Calculated properties

1. MgAu5Al (P4/mmm): r2SCAN+SOC electronic DOS in a window of about ±0.2 eV centered on the Fermi energy 0.282 states/eV per atom
2. Hf4AgZn (P4/mmm, no. 123): DFT (r2SCAN) (ρλ)_c 29.17 10⁻¹⁶ Ω m²
3. BaNi2Al2 (C2/m, no. 12), same cell size and shape as BaNi2Ga2: optB86b-vdW computed energy band gap 0.00 eV
4. K4InI5 (I4/m, no. 87): GAM (remark: doubtful: it includes the strain energy of another functional's geometry) ΔE_f -1.34 eV atom⁻¹
5. HfZrTi2N4 (Pmm2, no. 25): optB86b-vdW V/N 10.7 Å³ per atom
6. Ag3Au5 (Amm2): PET-OMAD-S (machine-learned potential) VRH shear modulus G 33.06 GPa, E_Hill 91.96 GPa, highest phonon frequency at q = 0 for the cell used in the calculation 161.6 cm⁻¹, enthalpy of mixing ΔH_mix with respect to pure P63/mmc gold and P63/mmc silver -46.07 meV atom⁻¹, VRH Poisson's ratio 0.391, polycrystalline longitudinal elastic wave velocity v_l 3.379 km s⁻¹
7. AuAlS2 (I-42d, no. 122): DFT (r2SCAN) frequency of the lowest Γ-point optical mode (negative values denote imaginary frequencies) -50.44 cm⁻¹
8. FrPtF6 (R-3m, no. 166), (0001) biaxial strain, ε = +2%: hybrid DFT (HSE06) (remark: doubtful: the cell isn't fully relaxed) V/N 21.1 Å³ per atom